Simulation summary

crystal; symmetry; case; theory; remark; result
HfZrO4; Cmmm; interstitial F; DFT-r2SCAN; -; Bader charge of the F atom (defect charge -1) -0.79 e
1T-HfS2; P-3m1; F on S's site; r2SCAN+rVV10; -; Bader charge of the F atom (defect charge +1) -0.82 e
normal spinel magnesium aluminate; -; F interstitial (F_i); DFT-r2SCAN; "the guest may have taken a host atom's site; this charge state isn't settled"; Bader charge of the F atom (defect charge +2) -0.93 e
hexagonal lanthanum oxide; -; F interstitial (F_i); DFT-r2SCAN; -; Bader charge of the F atom (defect charge -1) -0.82 e
rhombohedral indium gallium zinc oxide; R3m; F interstitial (F_i); DFT-r2SCAN; -; Bader charge of the F atom (defect charge -1) -0.81 e
zinc-blende InSb; F-43m; interstitial F; r2SCAN+rVV10; -; Bader charge of the F atom (defect charge -1) -0.86 e
rutile SnO2; P42/mnm; interstitial F; DFT-r2SCAN; -; Bader charge of the F atom (defect charge -1) -0.83 e
CuAu-ordered GaAlAs2; -; F incorporated on the As sublattice (FAs), alloy with ordered site occupancies; DFT-r2SCAN; -; "Bader charge of the F atom (defect charge +2) -0.97 e; Bader charge of the F atom (defect charge 0) -1.00 e; Bader charge of the F atom (defect charge -2) -1.00 e"